Calculated properties

Zn$_{2}$Al$_{2}$S$_{2}$Se$_{3}$ (P$\bar{3}$m1) by r2SCANh -> calculated minimum direct energy gap 1.793 eV
Zr$_{3}$Fe$_{2}$Co (P4/mmm) by SevenNet-l3i5 (machine-learned potential) -> bulk modulus B 150 GPa
Zr$_{4}$N$_{3}$ (C2/m) by HISS -> calculated E$_{g}$ 0.00 eV
IrGa$_{2}$O$_{6}$ (Pnnm) by LDA -> near-Fermi-level density of states (DOS, window half-width ≈ 0.4 eV) 0.464 states/eV per atom
C$_{22}$I$_{14}$ (C2/m) by r2SCAN+D3(BJ) -> D$_{calc}$ 3.867 g/cm^3, ⟨d$_{NN}$⟩ 1.650 angstrom, cell length a 15.26 angstrom, cell length b 10.00 angstrom, unit cell dimension c 11.86 angstrom, lattice angle β of the conventional cell 104.4 deg
TaCuSi (P6$_{3}$/mmc), on the lattice of HfCuSi by SevenNet-0 (machine-learned potential) -> elastic stiffness coefficient c$_{44}$ 33.05 GPa, Poisson's ratio (Hill) 0.350, polycrystalline longitudinal elastic wave velocity v$_{l}$ 3.318 km/s, transverse elastic wave velocity in the polycrystal 1.593 km/s, Debye temperature from elastic constants 213.9 K
Pb$_{2}$Cd$_{2}$SSe$_{3}$ (Cm) by GLLB-SC -> calculated E$_{g}$ 1.10 eV
Ti$_{2}$TaW$_{6}$ (C2/m) by PET-OMat-S (machine-learned potential) -> min. optical phonon freq. at Γ (imag. as negative) 116.0 cm^-1
Be$_{4}$MgTe$_{5}$ (I$\bar{4}$m2) by PET-OMat-S+D3(BJ) (machine-learned potential) -> elastic stiffness coefficient c$_{44}$ 33.30 GPa, Poisson's ratio (Hill) 0.271, polycrystalline longitudinal elastic wave velocity v$_{l}$ 4.384 km/s, transverse elastic wave velocity in the polycrystal 2.459 km/s, Debye temperature from elastic constants 283.5 K
monteponite (CdO) by LDA -> bulk modulus B 165 GPa; vs measured: bulk modulus = 140 GPa
Au$_{8}$Ag (I4/mmm) by r2SCAN -> near-Fermi-level density of states (DOS, window half-width ≈ 0.2 eV) 0.258 states/eV per atom
Ta$_{2}$RhAuCo$_{2}$Cd$_{2}$ (P$\bar{4}$m2) by PBEsol -> magnetic moment per atom 0.14 Bohr magnetons per atom
Mg2SnHg2S5 (R3m), at 4 GPa by r2SCAN -> cell length a 3.783 angstrom, unit cell dimension c 46.99 angstrom, D$_{calc}$ 6.235 g/cm^3, ⟨d$_{NN}$⟩ 2.646 angstrom, distance from sulfur to the closest atom in its first coordination shell 2.570 angstrom, longest center-to-vertex distance in the S coordination polyhedron 2.826 angstrom
RbTe (Pbam) by HSE06@PBE -> calculated minimum direct energy gap 1.731 eV
Hf$_{4}$GaGeB$_{2}$ (P$\bar{6}$m2), on the lattice of Hf4GaGeC2 by PBEsol -> elastic stiffness coefficient c$_{33}$ 258.7 GPa, elastic stiffness coefficient c$_{44}$ 108.1 GPa, Poisson's ratio (Hill) 0.280, polycrystalline longitudinal elastic wave velocity v$_{l}$ 4.903 km/s, transverse elastic wave velocity in the polycrystal 2.709 km/s, Debye temperature from elastic constants 358.8 K
CoPtNi2Cu4 (I4mm) by optB88-vdW -> near-Fermi-level density of states (DOS, window half-width ≈ 0.2 eV) 1.155 states/eV per atom, degree of spin polarisation around E$_{F}$ -60.93 %, largest single-site spin moment (m$_{max}$) 1.608 μB